We ran HISS + transition-state theory with a kT/h prefactor on V_O near the SiO<sub>2</sub>/polar-face 4H-SiC interface (model 3) (1.9 Å into the amorphous SiO2 from interface 1, the Si face, (0001), of 4H-SiC against SiO2, total charge 0, reaction: Si-Si + H2 → Si-H + H-Si) (remark: one path at one site in one model; not checked against measurements) and found that its log10 of the zero-point-corrected reverse rate per second (at 125 °C) is -22.9 and its log10 of the zero-point-corrected reverse rate per second (at 400 °C) is -8.0.

We ran r²SCAN + transition-state theory with a kT/h prefactor on a Si•(O₂Si) dangling bond near the Si(110)/SiO<sub>2</sub> boundary (1.4 Å into the amorphous SiO2 from interface 1, total charge 0, reaction: Si-H + NH3 → Si-NH2 + H2) (remark: one path at one site in one model; an end point may not be fully relaxed; more than one step, with one saddle converged; not checked against measurements) and found that its log10 of the zero-point-corrected reverse rate per second (at 125 °C) is -14.0 and its log10 of the zero-point-corrected reverse rate per second (at 400 °C) is -2.7.